Computed values

When the reaction Ru(Me-amd)2(CO)2* → Ru(Me-amd)(CO)2* + Me-amd* on Ru(0001) precovered with 5.7 NH per nm² (1.59 nm² cell, Me-amd: N,N'-dimethylacetamidinate) is calculated with rev-vdW-DF2, the Ru-N bond length in the transition state (breaking bond) is 3.29 Å, the absolute value of the transition-state imaginary frequency, frozen slab is 6 cm^-1, the net Bader charge of the adsorbate at the transition state is -1.23 e and the ZPE difference between transition state and initial state is -0.03 eV.
We ran rev-vdW-DF2 on the reaction Ru(Me-amd)2(CO)2* → Ru(Me-amd)(CO)2* + Me-amd* on Al-terminated RuAl(100) precovered with 2.5 CH3 per nm² (1.61 nm² cell, Me-amd: N,N'-dimethylacetamidinate) (remark: the barrier may be far too high, as the path may not begin at the reactant's lowest pose; DFT didn't follow the whole path) and found that its Ru-N bond length in the transition state (breaking bond) is 2.19 Å, its absolute value of the transition-state imaginary frequency, frozen slab is 96 cm^-1, its net Bader charge of the adsorbate at the transition state is -1.90 e and its ZPE difference between transition state and initial state is -0.08 eV.